DFT results

Crystal & Space group & System & Functional & Remark & Result \\
\hline
Mg2P2Se6 & R-3 & - & hybrid DFT (HSE06) & - & calculated bandgap in the monolayer limit 3.02 eV \\
Ba3Al(BO3)3 & R-3 & N on O's site, site 18f at 0.03 0.89 0.13 & DD-RSH-CAM & - & transition level ε(+1/0) measured from the VBM 1.83 eV; transition level ε(+1/0) measured down from the CBM 6.44 eV; transition level ε(0/-1) measured from the VBM 4.27 eV; transition level ε(0/-1) measured down from the CBM 4.00 eV \\
Ag$_3$SbSe$_4$ & Pmn2$_1$ & antimony antisite on the selenium site (SbSe), 4b position, fractional coordinates 0.25, 0.62, 0.5, optimal growth conditions for forming the defect & r2SCAN+rVV10 with HSE06 band edges & - & energy of formation for net charge +1 with the electron chemical potential at the VBM 1.22 eV; energy of formation for net charge -1 with the electron chemical potential at the VBM 1.95 eV \\
Ir$_2$Al$_5$(10$\bar{1}$1) slab & P6$_3$/mmc & top layer a half-occupied layer of Al, then Al and 2 Ir & DFT (r2SCAN) & - & direction-averaged surface stress (tensile positive) 1.8 N/m \\
Ni$_3$Sb$_4$O$_6$F$_6$ & I$\bar{4}$3m & neutral oxygen vacancy (VO), O-rich & r2SCAN+U & - & net magnetic moment change Δμ 0.0 Bohr magnetons \\
Dy2OS2 & P21/c & Cl on S's site, site 4e at 0.18 0.63 0.58, in the growth that favours it most & r2SCAN with HSE06 band edges & - & formation energy with the Fermi level at midgap -0.37 eV \\
Ca$_6$Zn$_2$O(010) slab & P2$_1$/c & top layer Ca, then Ca and Zn & DFT (r2SCAN) & - & surface formation energy 0.6 J m⁻² \\
ZnTi(BO$_3$)$_2$ & P2$_1$/c & praseodymium on the zinc site (PrZn) & hybrid DFT (HSE06) & further charges may be stable; 4f levels left out & transition level ε(+1/0) measured from the VBM 3.47 eV; transition level ε(+1/0) measured down from the CBM 0.91 eV \\
YIr$_2$B$_2$(111) slab & Fddd & top layer Y, then B & DFT (r2SCAN) & - & WF 3.5 eV \\
Sr3Ga2P4 & C2/c & interstitial P & r2SCAN with HSE06 band edges & - & transition level ε(+1/0) measured from the VBM 0.49 eV; transition level ε(+1/0) measured down from the CBM 1.28 eV; transition level ε(0/-1) measured from the VBM 0.75 eV; transition level ε(0/-1) measured down from the CBM 1.03 eV \\
CaAl2Si2-type BaMg2As2 & P-3m1 & C on As's site, in the growth that favours it most & r2SCAN+rVV10 with HSE06 band edges & - & energy of formation for net charge +3 with the electron chemical potential at the VBM 3.56 eV; energy of formation for net charge +2 with the electron chemical potential at the VBM 3.57 eV; energy of formation for net charge +1 with the electron chemical potential at the VBM 2.65 eV; energy of formation for net charge 0 with the electron chemical potential at the VBM 2.64 eV; energy of formation for net charge -1 with the electron chemical potential at the VBM 3.19 eV \\
CaV2O6 & C2/m & neutral V vacancy, V-rich & DFT (r2SCAN) & - & E$_f$ 11.6 eV \\
Rh2PrGe2(001) slab & I4/mmm & Ge termination above 2 Rh & DFT (r2SCAN) & - & WF 4.6 eV \\
La2CuGaSe5 & Cmc21 & Ga vacancy, in the growth that favours it most & r2SCAN+rVV10 with HSE06 band edges & further charges may be stable & formation energy with the Fermi level at midgap 1.78 eV \\
wolframite-type zinc tungstate & - & niobium on the tungsten site (NbW) & r2SCAN with HSE06 band edges & further charges may be stable & transition level ε(0/-1) measured from the VBM 0.86 eV; transition level ε(0/-1) measured down from the CBM 3.53 eV \\
monoclinic zirconia & P2$_1$/c & nitrogen on the oxygen site complexed with a fluorine interstitial defect ($\mathrm{N_{O}}$–$\mathrm{F_{i}}$) & hybrid DFT (HSE06) & N_O–F_i can rearrange into a lower defect; F_i can rearrange into a lower defect & binding energy E$_b$ (E$_F$ at midgap, energy released on pairing) -0.10 eV; binding energy E$_b$ (E$_F$ at the CBM, energy released on pairing) -0.10 eV \\
Ba3ZnO4 & R-3c & (0001) surface, ending in half a plane of O over Ba3ZnO3, from the bulk band edges & DFT (r2SCAN) & - & ionisation energy 3.0 eV \\
sapphire (alumina) & - & chlorine on the oxygen site complexed with gallium on the aluminum site (ClO–GaAl) & PBE0 & - & binding energy E$_b$ ($\mathrm{Cl_{O}}^{•}$ + $\mathrm{Ga_{Al}}^{•}$ → ($\mathrm{Cl_{O}}$-$\mathrm{Ga_{Al}}$)$^{••}$, energy released on pairing) 0.02 eV; binding energy E$_b$ ($\mathrm{Cl_{O}}^{•}$ + $\mathrm{Ga_{Al}}^{×}$ → ($\mathrm{Cl_{O}}$-$\mathrm{Ga_{Al}}$)$^{•}$, energy released on pairing) 0.15 eV \\
Y$_6$MoO$_{12}$(21$\bar{3}$4) slab & R$\bar{3}$ & top layer Y$_6$MoO$_{12}$, then Y$_6$MoO$_{12}$, from the bulk band edges & hybrid DFT (HSE06) & - & ionisation energy 6.4 eV \\
Sc2Se2S & C2/m & N on Se's site, in the growth that favours it most & r2SCAN with HSE06 band edges & - & energy of formation for net charge 0 with the electron chemical potential at the VBM 2.25 eV; energy of formation for net charge -1 with the electron chemical potential at the VBM 2.27 eV \\
Cu$_2$Cd$_{0.25}$Zn$_{0.75}$GeSe$_4$ & I$\bar{4}$2m & configurationally random alloy & DFT (r2SCAN) & - & average first-neighbour Cd–Se interatomic distance 2.65 angstrom; average first-neighbour Zn–Se interatomic distance 2.48 angstrom \\
Na2SiO2(OH)2·4H2O & P-1 & Pm on Na's site, site 2i at 0.13 0.31 0.16, in the growth that favours it most & r2SCAN+rVV10 with HSE06 band edges & further charges may be stable & formation energy with the Fermi level at midgap 3.49 eV \\
Mg2GeSiN4 & Pmn21 & interstitial H, in the growth that favours it most & r2SCAN with HSE06 band edges & - & formation energy with the Fermi level at midgap 1.39 eV \\
samsonite (Ag$_4$MnSb$_2$S$_6$) & - & (001) facet, top layer S, then Sb, from the bulk band edges & DFT (r2SCAN) & - & E$_{vac}$ − E$_{CBM}$ 4.3 eV \\